First-principles data

| Formula | Space group | Functional | Result |
|---|---|---|---|
| Fe3Ni2Rh | Cmmm | r²SCAN | mean Bader charge (Fe) 0.42 e; mean Bader charge (Ni) -0.31 e; mean Bader charge (Rh) -0.65 e |
| Nb2CaKO6F | No. 74 | r²SCAN | mean Bader charge (K) 0.86 e; mean Bader charge (Ca) 1.67 e; mean Bader charge (Nb) 2.92 e; mean Bader charge (O) -1.26 e; mean Bader charge (F) -0.83 e |
| BaCaMg10 | Pmmm | r²SCAN | mean Bader charge (Ba) 1.05 e; mean Bader charge (Ca) 1.32 e; mean Bader charge (Mg) -0.24 e |
| Nb4TiBa3O15 | No. 7 | r²SCAN | mean Bader charge (Ba) 1.63 e; mean Bader charge (Ti) 2.32 e; mean Bader charge (Nb) 2.87 e; mean Bader charge (O) -1.25 e |
| SnMgAg2Se4 | No. 121 | r2SCAN+rVV10 | mean Bader charge (Ag) 0.32 e; mean Bader charge (Mg) 1.64 e; mean Bader charge (Sn) 1.30 e; mean Bader charge (Se) -0.90 e |
| Pt9PdNi2 | No. 123 | r²SCAN | mean Bader charge (Ni) 0.57 e; mean Bader charge (Pd) 0.17 e; mean Bader charge (Pt) -0.15 e |
| YbRbBr3 | No. 62 | r2SCAN+rVV10 | mean Bader charge (Rb) 0.85 e; mean Bader charge (Yb) 1.54 e; mean Bader charge (Br) -0.80 e |
| Rh2ScSi | No. 63 | r²SCAN | mean Bader charge (Sc) 1.61 e; mean Bader charge (Rh) -1.05 e; mean Bader charge (Si) 0.50 e |
| RhK3O4 | No. 2 | r²SCAN | mean Bader charge (K) 0.84 e; mean Bader charge (Rh) 1.65 e; mean Bader charge (O) -1.04 e |
| CdMgBr4 | No. 166 | r2SCAN+rVV10 | mean Bader charge (Mg) 1.71 e; mean Bader charge (Cd) 1.07 e; mean Bader charge (Br) -0.70 e |
| ZnAs | P-1 | r²SCAN | mean Bader charge (Zn) 0.55 e; mean Bader charge (As) -0.55 e |
| AuLa2RbS4 | No. 63 | r2SCAN+rVV10 | mean Bader charge (Rb) 0.82 e; mean Bader charge (La) 1.90 e; mean Bader charge (Au) -0.02 e; mean Bader charge (S) -1.15 e |